When Fe2GaC (C2/m) is calculated with PBEsol+DMFT (remark: not the ground state), the largest persistent d-electron local moment in the paramagnet is 0.698 Bohr magnetons, the largest instantaneous d-electron local moment is 1.837 Bohr magnetons and the mass enhancement factor is 2.085.